DFT-PBEsol gives Cu<sub>2</sub>InAlS<sub>2</sub>Se<sub>2</sub> in P1 a mean atomic volume of 20.9 A^3/atom. MS0 gives Rb<sub>2</sub>InGaAs<sub>2</sub>H<sub>2</sub> in P3m1 (superlattice period 3 + 3) (remark: doubtful: it includes the strain energy of another functional's geometry) a ΔH<sub>f</sub> of -0.41 eV per atom. r2SCAN+rVV10 predicts that a two-dimensional (2D) nanosheet of NpO<sub>2</sub>F<sub>2</sub> (remark: doubtful) has a computed band gap of 0.00 eV. DFT (r2SCAN) predicts that Mg<sub>2</sub>Ag<sub>2</sub>AsP in P4mm (superlattice period 3 + 3) has a ΔH<sub>f</sub> of -0.34 eV per atom. BLYP gives NiPtCu6 in I4mm (1 + 1 superlattice) (remark: doubtful: it includes the strain energy of another functional's geometry) a ΔH<sub>f</sub> of -0.03 eV per atom. DFT-PBEsol predicts that Ta<sub>4</sub>W<sub>2</sub>TiAl in P4/mmm (superlattice period 1 + 1) has a B<sub>0</sub> of 199 GPa. As measured, NbS2 (phase not stated) has a band gap of 0 eV (a metal, no gap). DFT (r2SCAN) predicts that NbS<sub>2</sub> in P6<sub>3</sub>mc has a computed band gap of 0.00 eV. DFT (r2SCAN) predicts that Ca<sub>2</sub>SnPbAsP in P4mm (superlattice period 1 + 1) has a B<sub>0</sub> of 46 GPa. DFT-PBEsol gives HfTaMn<sub>2</sub> in P4/mmm a N(E) within ~0.4 eV of E<sub>F</sub> of 0.851 states/eV per atom, a spin polarisation near the Fermi level of -16.66 % and a largest local magnetic moment (spin contribution) of 0.268 μ_B. hybrid DFT (HSE06) gives Mo2CoCu in Pmm2 a N(E) within ~0.4 eV of E<sub>F</sub> of 0.560 states/eV per atom. DFT-PBEsol predicts that MnAsTe<sub>2</sub> in R-3m (superlattice period 1 + 1) has a magnetic moment per atom of 1.08 μB/atom. Experiment gives KErO2 (R-3m) a = 3.43, c = 18.58 Å (α-NaFeO2 type, X-ray powder diffraction) and a density of 6.25 g/cm³ (α-NaFeO2 type, X-ray density). DFT-PBEsol predicts that KErO2 in R-3m has an a of 3.422 angstrom, a cell length c of 18.38 angstrom, a density ρ of 6.371 g/cc, an average nearest-neighbour interatomic distance of 2.399 angstrom and a mean nearest-neighbour (NN) distance of erbium for a coordination number of 6 of 2.279 angstrom. PBEsol+DMFT predicts that MgCdCo<sub>2</sub>Ni<sub>2</sub>In<sub>2</sub> in P-4m2 (superlattice period 1 + 1) has a maximum dynamically screened moment of a d shell in the paramagnetic state of 0.491 μ_B, a maximum instantaneous local moment of a d shell of 1.423 μ_B and a QP mass enhancement of 1.810. DFT-PBEsol gives Ti4SnSb in P-6m2 (1 + 1 superlattice) a ΔH<sub>f</sub> of -0.42 eV per atom. MS-PBEl gives KCuC2 in P42/mmc an optical transition energy (median) of 4.407 eV. DFT (r2SCAN) gives zinc-blende GaBi in F-43m a computed band gap of 0.00 eV.